Calculated properties

PBEsol on HSE06 geometries run on anatase TiO2 (space group No. 141), complex of a F dopant on an O site and an Y dopant on a Ti site, charge +1, spin 1/2, about C2v symmetry, nucleus: F with 2 Ti at 2.16 to 2.18 Å and 1 Y at 2.22 Å, part of the defect, 4.55 Å from the atom with the most spin (remark: a lower, rearranged state exists; in a test radical the isotropic part was over 25% off the all-electron value) finished: isotropic ¹⁹F hyperfine coupling a = -3.89 MHz, axial ¹⁹F hyperfine coupling b (A∥ = a + 2b) = -0.16 MHz
PBEsol on HSE06 geometries run on monoclinic ZrO2 (space group No. 14), complex of a Cl dopant on an O site and a F interstitial defect, charge -1, spin 1/2, on the O site with 3 Zr at a mean 2.09 Å, about C1 symmetry, nucleus: F with 3 Zr at 2.14 to 2.56 Å and 1 O at 2.29 Å, part of the defect, 3.37 Å from the atom with the most spin (remark: in a test radical the isotropic part was over 25% off the all-electron value) finished: isotropic ¹⁹F hyperfine coupling a = 15.2 MHz, axial ¹⁹F hyperfine coupling b (A∥ = a + 2b) = 5.57 MHz